Computed values

At the r2SCAN+SOC level, La substituting for Y in YAuO (space group P4/nmm) (1 in 8) shows an energy of substitution of 0.30 eV. At the optPBE-vdW level, S substituting for Te in PdTeI (space group P42/mmc) (1 in 8) shows an energy of substitution of 0.17 eV. At the HSE level, a Sn dopant on a Zn site (Sn_Zn) in monoclinic ZnWO4 (substituted fraction x = 1/4) shows an energy of substitution of 2.02 eV. According to r²SCAN, a Hf dopant on a Ti site (Hf_Ti) in Pb2TiNbO6 (space group P4/mmm) (substituted fraction x = 1/4) (remark: doubtful) has an energy of substitution of -0.58 eV. At the r²SCAN level, a Co dopant on a Fe site (Co_Fe) (12-fold site) in Fe5Al8 (space group I-43m) (substituted fraction x = 1/10) shows an energy of substitution of -0.19 eV. According to MACE-MPA-0 (machine-learned potential), an As dopant on a Sn site (As_Sn) (site 1 of 3) in Ba2MgAg3Sn4 (space group C222) (substituted fraction x = 1/12) has an energy of substitution of 0.03 eV. At the rev-vdW-DF2 level, a Ta dopant on a W site (Ta_W) (site 1 of 2) in W3O8 (space group P2/c) (substituted fraction x = 1/12) (remark: doubtful: it includes the strain energy of another functional's geometry) shows an energy of substitution of -2.77 eV. According to MACE-MPA-0 (machine-learned potential), a Ge dopant on a Sn site (Ge_Sn) in BaAu2Sn (space group P63/mmc) (substituted fraction x = 1/8) has an energy of substitution of 0.46 eV. According to HSE, a Sc dopant on a Ti site (Sc_Ti) (site 2 of 2) in Ti4InC2P (space group P-6m2) (substituted fraction x = 1/16) has an energy of substitution of 0.45 eV. According to DFT-LDA, an In dopant on a Pb site (In_Pb) (site 3 of 4) in MgPb7Se8 (space group P-1) (substituted fraction x = 1/14) (remark: doubtful: it includes the strain energy of another functional's geometry) has an energy of substitution of 0.28 eV. At the HSE level, a Ba dopant on a Sr site (Ba_Sr) in orthorhombic perovskite SrHfO3 (space group Pnma) (substituted fraction x = 1/8) (remark: doubtful: it includes the strain energy of another functional's geometry) shows an energy of substitution of 0.23 eV. According to PBEsol+D3(BJ), Bi substituting for Se (site 5 of 8) in Ga3AlSe4 (space group P3m1) (1 in 24) (remark: doubtful: it includes the strain energy of another functional's geometry) has an energy of substitution of 2.21 eV. According to optPBE-vdW, a Ga dopant on an Au site (Ga_Au) in TaRuAu (space group I4mm) (substituted fraction x = 1/9) has an energy of substitution of -0.55 eV. According to HSE, Na substituting for Rb in RbH2SeI (space group Pmma) (1 in 8) has an energy of substitution of 0.68 eV. At the HSE level, a Se dopant on a Te site (Se_Te) in PdTe2O5 (space group C2/c) (substituted fraction x = 1/8) shows an energy of substitution of 0.55 eV. According to GGA-PBEsol, a Zn dopant on a Ga site (Zn_Ga) (site 2 of 2) in Ga4Al3Sb7 (space group R3) (substituted fraction x = 1/8) has an energy of substitution of 0.53 eV. At the GGA-PBEsol level, a Se dopant on an I site (Se_I) (site 1 of 2) in CsRb2YI6 (space group R3) (substituted fraction x = 1/18) shows an energy of substitution of 2.00 eV. According to r²SCAN, Sb substituting for Pd in PdNiGe (space group P4/nmm) (1 in 8) has an energy of substitution of 3.28 eV. At the r²SCAN level, Si substituting for Al (3-fold site) in PdAl3 (space group P21/m) (1 in 36) shows an energy of substitution of 1.28 eV. According to GGA-PBEsol, N substituting for O in SrLu2O4 (space group I41/amd) (1 in 16) has an energy of substitution of 5.52 eV. At the GGA-PBEsol level, a Hg dopant on an In site (Hg_In) in InGa2AlP4 (space group Pm) (substituted fraction x = 1/4) shows an energy of substitution of 1.31 eV. According to HSE, an As dopant on a Ge site (As_Ge) (site 2 of 3) in Sn3Si4Ge7 (space group R3) (substituted fraction x = 1/14) (remark: doubtful: differences from other cells or methods may come from unequal k-meshes, smearings or other settings) has an energy of substitution of 0.86 eV. At the r2SCAN+rVV10 level, a P dopant on a Bi site (P_Bi) (5-fold site) in BiAt (space group C2/m) (substituted fraction x = 1/12) (remark: doubtful: it includes the strain energy of another functional's geometry) shows an energy of substitution of 1.47 eV. At the r2SCAN+rVV10 level, a Co dopant on a Fe site (Co_Fe) (next to 4 Fe and 4 Ge) in D03 Fe3Ge (substituted fraction x = 1/24) shows an energy of substitution of -0.44 eV.